First-principles data

Within HSE06, Al2 C1 Cr5 N2 (R-3m, no. 166) (on the lattice of Ti5Al2CN2) is found to have a DOS within ~0.2 eV of E_F of 0.334 states/eV per atom, a near-E_F spin polarization of 37.37 % and a largest local spin magnetic moment μ_spin of 2.946 μ_B. Li4PbP2 (R-3m) was studied in MACE-MPA-0 (machine-learned potential), where its volume per atom equals 20.4 A^3/atom. Within LDA, Ga1 Ir1 Rh1 Ti1 (I-4m2, no. 119) is found to have a DOS within ~0.2 eV of E_F of 0.272 states/eV per atom and a mean magnitude of the group velocity on the Fermi surface of 6.545 10⁵ m/s. Cu1 O2 Pd1 (R-3m, no. 166) was studied in r²SCAN, where its mass per unit volume equals 7.561 g/cm3, its nearest-neighbor distance averaged over all atoms equals 1.959 angstrom, its cell length a equals 2.929 angstrom, its length of lattice vector c equals 17.91 angstrom and its average Cu-site bond length (6 nearest neighbors) equals 1.982 angstrom.